First-principles data

GaAl2N3 [Cm] was studied in GGA-PBE, where its average electronic part of the relative permittivity equals 4.966.
Within PBEsol+D3(BJ), ordered Na0.75Li0.25H [Pm-3m, no. 221] is found to have an average electronic part of the relative permittivity of 3.441.
ordered LiBr0.5Cl0.5 [P4/mmm, no. 123] was studied in GGA-PBEsol, where its average electronic part of the relative permittivity equals 3.316, its direction-averaged n(0) equals 1.821 and its refractive index difference ne − no equals -0.008.
Within GGA-PBEsol, rock-salt SrTe [Fm-3m] is found to have an average electronic part of the relative permittivity of 6.208, a direction-averaged n(0) of 2.492 and a refractive index difference ne − no of 0.000. In experiments on it, the refractive index is 2.408 (at 589 nm).
Within PBE+D3(BJ), ILaO [P4/nmm, no. 129] is found to have an average electronic part of the relative permittivity of 5.005, a direction-averaged n(0) of 2.237 and a refractive index difference ne − no of -0.122.
InO3Y [R32, no. 155] was studied in GGA-PBEsol, where its average electronic part of the relative permittivity equals 4.483, its direction-averaged n(0) equals 2.117 and its refractive index difference ne − no equals -0.071.
Within GGA-PBEsol, Si3GeC4 [P-43m] is found to have an average electronic part of the relative permittivity of 7.385, a direction-averaged n(0) of 2.717 and a refractive index difference ne − no of 0.000.
ordered Al1.5In0.5S3 [R3, no. 146] was studied in GGA-PBEsol, where its average electronic part of the relative permittivity equals 7.890, its direction-averaged n(0) equals 2.809 and its refractive index difference ne − no equals 0.016.
Within GGA-PBEsol, O2Ti [P6222, no. 180] is found to have an average electronic part of the relative permittivity of 3.663, a direction-averaged n(0) of 1.914 and a refractive index difference ne − no of 0.036. Experimentally, O2Ti (phase not stated) has a refractive index of 2.71 (polymorph). Experimentally, O2Ti (rutile, P42/mnm) has an electronic permittivity of 7.37 (weighted mean over directions) and a size of the birefringence of 0.29 (at 589 nm, uniaxial positive).
Within GGA-PBEsol, ClF3Li4 [Pm-3m, no. 221] is found to have an average electronic part of the relative permittivity of 2.362, a direction-averaged n(0) of 1.537 and a refractive index difference ne − no of 0.000.
ordered BeSe0.5S0.5 [P-4m2, no. 115] was studied in GGA-PBE, where its average electronic part of the relative permittivity equals 5.639, its direction-averaged n(0) equals 2.375 and its refractive index difference ne − no equals 0.000.
CdF8Sr3 [Pm-3m, no. 221] was studied in GGA-PBEsol, where its average electronic part of the relative permittivity equals 2.410, its direction-averaged n(0) equals 1.553 and its refractive index difference ne − no equals 0.000.
Within LDA, GeO4Zr [Cmmm, no. 65] is found to have an average electronic part of the relative permittivity of 4.872 and a direction-averaged n(0) of 2.207.
scheelite LuO4V was studied in GGA-PBE, where its average electronic part of the relative permittivity equals 5.164, its direction-averaged n(0) equals 2.272 and its refractive index difference ne − no equals -0.126.
Within GGA-PBEsol, Y2ScAlO6 [R3] is found to have an average electronic part of the relative permittivity of 4.427, a direction-averaged n(0) of 2.104 and a refractive index difference ne − no of -0.061.
GaInO3 [R-3, no. 148] was studied in GGA-PBEsol, where its average electronic part of the relative permittivity equals 4.777 and its direction-averaged n(0) equals 2.186.
ordered Ba0.5Sr0.5Ti0.5Hf0.5O3 [I-4, no. 82] was studied in GGA-PBEsol, where its average electronic part of the relative permittivity equals 5.391, its direction-averaged n(0) equals 2.322 and its refractive index difference ne − no equals 0.006.
AlBiO6Sc2 [R-3, no. 148] was studied in GGA-PBE, where its average electronic part of the relative permittivity equals 4.946, its direction-averaged n(0) equals 2.224 and its refractive index difference ne − no equals -0.371.
ZnAl2Se4 [Fd-3m] was studied in GGA-PBEsol, where its average electronic part of the relative permittivity equals 8.255, its direction-averaged n(0) equals 2.873 and its refractive index difference ne − no equals 0.000.